DFT results

AuAsO3 in C2/m was studied in HSE06 with spin–orbit coupling, where its undoped carriers of each sign (300 K) equals 4.1e+16 per cm³, its undoped carriers of each sign (600 K) equals 2e+18 per cm³ and its undoped carriers of each sign (900 K) equals 9.6e+18 per cm³.